First-principles data

cobalt at the coherent heterophase boundary joining the (111) plane of rhodium to the (0001) plane of ruthenium, 1 solute per 0.75 nm², 1:1 surface unit cell match, twist angle 0°, Ru strain -0.6% and -0.6% | r2SCAN (remark: not checked against measurements; an idealized interface, with no sites tried inside the Ru; the host has moments that may be an artifact; the conductor would break within itself first) | fracture-surface segregation energy of a solute in Rh, from a bulk substitutional site to the Rh fracture surface, negative if bound -0.27 eV
molybdenum at the coincidence interface joining Rh(111) to bcc Ta(110), 1 solute per 0.75 nm², 6:5 surface unit cell match, twist angle 19.5°, Ta strain -0.4% and -2.4% | r2SCAN (remark: not checked against measurements; an idealized interface, with no sites tried inside the Ta; the host has moments that may be an artifact; the conductor would break within itself first) | energy change on moving the solute from a substitutional site in bulk rhodium to the tantalum fracture surface (negative if bound) 2.24 eV
Mo at the Rh/TaN coincidence phase boundary, (111) plane of Rh against the N-terminated (0001) plane of WC-type TaN, 1 solute per 1.00 nm², 16:13 surface unit cell match, twist angle 13.9°, TaN strain 1.5% and 1.5% | r2SCAN (remark: not checked against measurements; an idealized interface, with no sites tried inside the TaN; the host has moments that may be an artifact; the fracture surfaces are metastable) | fracture-surface segregation energy of a solute in Rh, from a bulk substitutional site to the Rh fracture surface, negative if bound -0.29 eV
nickel at the coincidence-lattice interface between Rh(111) and the N-terminated (000-1) face of wurtzite-structure AlN, 1 solute per 0.75 nm², 4:3 surface unit cell match, twist angle 30°, AlN strain -0.1% and -0.1% | r2SCAN (remark: not checked against measurements; an idealized interface, with no sites tried inside the AlN; includes a transfer of charge that parted faces wouldn't have) | ΔE_seg^s, bulk Rh substitutional site → AlN fracture surface (negative if segregation is favored) -1.23 eV
Hf at the Σ3 (112)[1-10] symmetric tilt grain boundary in fcc Rh, one solute atom per 0.71 nm² | r2SCAN (remark: not checked against measurements) | solute segregation energy at the as-cleaved fracture surface, no redistribution to more stable sites, relative to a substitutional site in bulk Rh (negative means attraction to the surface) -0.22 eV